Computed values

compound & system & theory & remark & Arrhenius activation energy of the surface reaction starting from the adsorbed state at 250 °C [eV] & log10 of the attempt frequency for reaction from the adsorbed state in s⁻¹ at 250 °C & log10[k(250 °C)/s⁻¹] for the adsorbed precursor state reacting & log10(k_−1/s⁻¹) for the reverse step at 250 °C & log10 of the fraction of impinging molecules that react at 250 °C \\
\hline
amorphous HfO$_2$ with 6.7 OH/nm² & reaction [C6H5N]H* + Y(MeCp)3 → [C6H5N]Y(MeCp)2* + MeCpH (Y(MeCp)3 = tris(methylcyclopentadienyl)yttrium) at a full inhibitor layer of aniline (bound by aniline + OH* → C6H6N* + H2O; 4.2 per nm²), less one molecule per cell,, 1.19 nm² cell, gas at 10 Pa & transition-state theory on r2SCAN+rVV10 & not checked against measurements; an unconfirmed saddle; one patch of a glass that a learned potential made; with estimated vibrations & 2.20 & 11.1 & -10.1 & 4.5 & -19.9 \\